| compound | system | functional | remark | result |
|---|---|---|---|---|
| five-coordinate site of α-AlF3(01-12) | ligand transfer F* + BBr3 → Br* + BFBr2, which hands Br to a top Al atom (originally bonded to 5 F), surface area of 1.92 nm² per cell | rev-vdW-DF2//r²SCAN+rVV10 | not checked against measurements; the ligand ends on another atom | reaction energy from the most strongly bound state found to the separated products 0.97 eV |
| amorphous In-Zn-O with In:Zn = 1:3 | O atom (neighbours Zn at 1.89 Å (which has 3 O), Zn at 2.06 Å (4 O), Zn at 2.06 Å (4 O), In at 2.25 Å (5 O); 1.57 Å from the defect) at an O vacancy (charge +2; the missing O was bonded to 1 In and 3 Zn; nearest metals Zn at 2.1 Å, Zn at 2.1 Å, In at 2.5 Å, Zn at 2.8 Å and In at 3.3 Å) | LAK with a full core hole on r²SCAN geometries | such values missed their lab check; a learned potential made the glass | O K-edge absorption onset shift relative to the same atom without the defect 0.20 eV; O K-edge XAS centroid shift vs. the same atom in the defect-free structure 0.14 eV |
| ferroelectric orthorhombic HfO2 | Mg–Mg complex (MgHf–MgHf), charge -1, spin 1/2, about C1 symmetry, nucleus: Mg with 7 O at 1.95 to 2.35 Å, part of the defect, 2.06 Å from the atom with the most spin | r²SCAN on HSE06 geometries | this charge is never the stable one; the electron may be partly the host's own | Voronoi spin population of the atom -0.002 electrons |
| V_Al defect in the interface region of Al2O3 on Al0.25Ga0.75N(0001) | depth 3.4 Å in Al0.25Ga0.75N, interface 1 = Ga-polar (0001) Al0.25Ga0.75N meeting Al2O3, 4 N nearest neighbours | TASK | one site in one model; shallow levels aren't counted; the defect moves or rebonds away from this site | stable charge state at the VBM of Al0.25Ga0.75N 3 e; charge state with the lowest formation energy for EF at the CBM of Al0.25Ga0.75N -3 e |
| (100) facet of HfF4 | ligand transfer F* + Al(CH3)3 → CH3* + AlF(CH3)2, which hands CH3 to a top Hf atom (originally bonded to 6 F; already with 1 CH3 in place of as many F), surface area of 1.52 nm² per cell | ωB97M-V//r²SCAN+rVV10 | not checked against measurements; the product has a lower form | reaction energy from the most strongly bound state found to the separated products 2.29 eV |
| Si3H8* → SiH3SiH2* + SiH3* on Cl-precovered, Si-terminated NbSi2(10-12) (9.1 Cl/nm²) | in-plane cell area 1.53 nm² | optB88-vdW//rev-vdW-DF2 | the same calculation in rev-vdW-DF2 missed its lab check on clean surfaces' barriers; the layer has a lower arrangement that the search missed; the surface itself rearranges; the layer rearranges into a higher form than its reference, and a lower one may exist; the search may have missed a lower arrangement of the layer; may include a further rebuilding of the surface; getting through the layer probably has a higher barrier; only an estimate, as no saddle converged | transition-state energy relative to the gas-phase reactant 1.25 eV |
| In(OH)2(H2O)–AsH2 + H3O⁺(aq) (In–As acid hydrolysis, InAs cluster model) | extra explicit H2O: 3, etchant: 1 mol/L, reaction type: hydrolysis | DLPNO-CCSD(T)/CBS//B3LYP-D4 plus ωB97M-V/SMD solvation | this method missed its lab check; the change with temperature is unreliable; the metal has fewer neighbors than in many solids, so may react far more easily than its film; the metal may hold too few waters; ωB97M-V's barriers on metals are below measured ones | log10 k (Eyring, per bond, k in s⁻¹, 80 °C, 1 M etchant) -3.0; log10 k (Eyring, per bond, k in s⁻¹, 160 °C, 1 M etchant) 0.0 |
| CHCHCC on the Si/Ti-terminated (0001) surface of Ti5Si3 | - | optB88-vdW//rev-vdW-DF2 | the same calculation in rev-vdW-DF2 missed its lab check; the program warned about an electronic state | formation energy w.r.t. CH4(g) + H2(g) 3.73 eV |